Computed values

Compound & Space group & Case & Theory & Remark & Result \\
\hline
ligand redistribution Pt(CH2CHCH2)2(g) + BH3(g) → PtH(CH2CHCH2)(g) + BH2CH2CHCH2(g) & - & - & ωB97M-V//ωB97X-D3(BJ) & not checked against measurements & enthalpy change of the reaction at 298 K 85.9 kJ/mol; Gibbs free energy of the products relative to the reactants at 100 °C and 1 bar 64.2 kJ/mol; Gibbs free energy of the products relative to the reactants at 200 °C and 1 bar 58.5 kJ/mol; Gibbs free energy of the products relative to the reactants at 300 °C and 1 bar 52.8 kJ/mol; Gibbs free energy of the products relative to the reactants at 400 °C and 1 bar 47.2 kJ/mol \\
5-atom In nanocluster on W(110) with O occupying threefold hollows in a (2×1) superstructure at 50% of a monolayer & - & lowest-lying isomer found, unreacted with the support & r²SCAN+rVV10 & this method missed its lab check; a larger cell may hold a lower, longer shape; the flat form isn't level & −E_form per atom of the adsorbed cluster, relative to isolated adatoms (positive = stable) 0.03 eV; energy required to detach a single atom from the cluster onto the bare surface as an isolated adatom -0.08 eV; per-atom atomisation energy of the adsorbed cluster into gas-phase atoms, leaving the clean slab 2.78 eV; ΔE of fission into supported clusters of size 3 and 2 -0.26 eV \\
θ-Al2O3 & C2/m, #12 & Mg_Al defect, charge +1, spin 1, on the Al site with 6 O at a mean 1.93 Å, about Cs symmetry, nucleus: Al with 4 O at 1.73 to 1.83 Å, 1.83 Å from the atom with the most spin, mean of 2 alike & DD-PBE0 on HSE06 geometries & - & ²⁷Al quadrupolar coupling constant 10.7 MHz; net unpaired spin inside the atomic Voronoi polyhedron -0.003 electrons \\
cubic Y2O3 & Ia-3 & vacancy of Y, on the Y site with 6 O neighbours at a mean 2.28 Å, net spin 0 μB at charge -1 and 1 μB at charge -2, in a metastable form at charge -1 & HISS & one charge is never the lowest (negative U); a lower electronic state was found; one charge would lose its carrier to a band; the host itself traps this carrier about as well; this method missed its lab check & (-/2-) double acceptor level above the valence band -0.60 eV; (-/2-) double acceptor level below the conduction band 7.02 eV \\
Al3Sc & Pm-3m, #221 & B atoms dispersed at random in the lattice interstices, c = 12.0/100 per lattice site & GGA-PBEsol & - & typical B–B nearest-neighbor distance 3.09 Å; typical nearest-neighbor distance from B to Sc 2.24 Å; typical nearest-neighbor distance from B to Al 2.07 Å; typical Sc–Sc nearest-neighbor distance 3.99 Å; typical nearest-neighbor distance from Sc to Al 2.84 Å; typical Al–Al nearest-neighbor distance 2.86 Å \\
H-terminated Ge(110) except at the reaction site & - & reaction Si3H8(g) → Si3H7* + H* (dissociative adsorption) at two bonded surface atoms (bare Ge and bare Ge), 1.36 nm² supercell & transition-state theory on HSE06-D3(BJ)//r²SCAN+rVV10 & r2SCAN+rVV10 missed its lab check on barriers; a lower path may exist & log₁₀ of the rate of crossing the barrier from the gas, per free site, in s⁻¹, at p = 1 Torr and T = 300 °C -1.3; log₁₀ of the rate of crossing the barrier from the gas, per free site, in s⁻¹, at p = 1 Torr and T = 400 °C -1.0; log₁₀ of the rate of crossing the barrier from the gas, per free site, in s⁻¹, at p = 1 Torr and T = 500 °C -0.8; common logarithm of the rate constant in s⁻¹ for the adsorbed reactant to cross the barrier at 300 °C 4.4; common logarithm of the rate constant in s⁻¹ for the adsorbed reactant to cross the barrier at 400 °C 5.5; common logarithm of the rate constant in s⁻¹ for the adsorbed reactant to cross the barrier at 500 °C 6.4 \\
alpha-quartz O2Si & P3221, #154 & Os_Si defect, charge -1, spin 3/2, about C2 symmetry, nucleus: O with 1 Si at 1.60 Å and 1 Os at 1.93 Å, 1.93 Å from the atom with the most spin, mean of 2 alike & HSE & - & net p-electron spin within the atom's projector augmented-wave sphere 0.107 electrons \\
O4SiZr & I41/amd, #141 & F_O-Y_Zr pair, charge +1, spin 1/2, about C1 symmetry, nucleus: Zr with 8 O at 2.07 to 2.31 Å, 2.2 Å from the atom with the most spin & DD-PBE0 on HSE06 geometries & - & quadrupolar coupling constant of ⁹¹Zr -16.8 MHz; net unpaired spin inside the atomic Voronoi polyhedron -0.014 electrons \\
AlInS2Se monolayer (α-In2Se3 type, S-Al-Se-In-S bottom to top) & - & polar phase with the 4-coordinated metal on the bottom, coherent switching at fixed cell from the state with the 4-fold metal below and 6-fold above, s: path length over all atoms & r²SCAN+rVV10 & not checked against measurements & ΔE at s = 4.7 Å 148.7 meV per 5-atom cell \\
amorphous In-Ga-Zn oxide (In:Ga:Zn = 1:4:1) & - & O atom (bonded to 3 Ga; 2.83 Å from the defect) at an O vacancy holding one H (charge +1; as H on metal; the missing O was bonded to 2 Ga and 1 Zn; nearest metals Zn at 1.6 Å, Ga at 1.7 Å, Ga at 3.1 Å, Ga at 3.1 Å and Ga at 3.3 Å) & r²SCAN & not checked against measurements; a learned potential made the glass; without the cell's charged background, about 0.2 eV higher per unit of positive charge; with the core hole its sign may differ & initial-state ΔBE(O 1s) vs. the O mean in the defect-free film 0.36 eV; defect-induced initial-state shift in the O 1s binding energy of the same atom -0.21 eV \\
one oxygen atom introduced into the amorphous TiB2 structure & - & single cell, lowest-energy site, Ti neighbors at 1.92, 1.96, 1.99 and 2.12 Å, no ZPE & PBEsol on rescaled r²SCAN geometries & not checked against measurements; a learned potential made the glass & solution energy E_sol at the lowest-energy site (per atom, referenced to triplet O2 gas) -3.77 eV \\
MgZn3Se4 & P-43m & Re on Zn's site, an ordered alloy & DD-RSH-CAM & - & closest rhenium–selenium distance, charge state 0 2.56 Å; Re dopant offset from the lattice site at q = 0 0.07 Å \\
gaseous Si(NH2)4 & - & name: tetraaminosilane & G0W0@ωB97X-D3(BJ)//ωB97X-D3(BJ) & - & vertical ionization energy from occupied level 1 (counted from the HOMO, degenerate levels as one) 9.4 eV; vertical ionization energy from occupied level 2 (counted from the HOMO, degenerate levels as one) 10.2 eV; vertical ionization energy from occupied level 3 (counted from the HOMO, degenerate levels as one) 11.1 eV; vertical ionization energy from occupied level 4 (counted from the HOMO, degenerate levels as one) 13.4 eV; vertical ionization energy from occupied level 5 (counted from the HOMO, degenerate levels as one) 14.1 eV; vertical ionization energy from occupied level 6 (counted from the HOMO, degenerate levels as one) 15.8 eV \\
H3PO4-assisted hydrolysis of the Si-O bond of Si(CH2NH2)(OH)2-OSiH3 in water (cluster model of a low-k film or silane monolayer) & - & plus 3 explicit H2O, etchant conc. 1 M, proceeding associatively & PBE0-D3(BJ)/SMD//B3LYP-D4 & this method missed its lab check & G(reactant complex) − G(separated reactants) at 25 °C -41.0 kJ/mol; Gibbs energy of activation Δ‡G for TS1 measured from the isolated reactants (formation of the Si-O bond, 25 °C) 4.0 kJ/mol; ΔG of the first intermediate (adduct) vs. separated reactants at 25 °C 1.5 kJ/mol; G_rel of the 2nd TS (H transfer, 25 °C, reference: reactants at infinite separation) 13.3 kJ/mol; relative Gibbs energy of the adduct INT2 (25 °C, separated reactants as zero) 11.1 kJ/mol; TS3 free energy vs. free reactants (H transfer with Si-O bond rupture, 25 °C) 16.3 kJ/mol \\
bare (10-10) face of beta-Si3N4 & - & N atom (bonded to H and 2 C, and to Si of the surface) of intact adsorbed HNMe2, 0.76 nm⁻² coverage & HSE06 ΔSCF on r²SCAN+rVV10 geometries & its lab check passed, but had no case like this; a bond of the surface opens & E_B(N 1s) (adsorbate-free surface E_vac = 0, calibrated to one experimental line) 408.09 eV; N 1s binding energy shift relative to the substrate peak 4.50 eV \\
Ag & Fm-3m, #225 & vacancy-mediated Al diffusion, on the Ag sublattice, in a pair with one Ag vacancy & PBEsol on r²SCAN geometries & the same calculation in r2SCAN missed its lab check on differences between solutes & activation energy of diffusion with equilibrium vacancies 1.62 eV; Q at fixed vacancy concentration 0.63 eV \\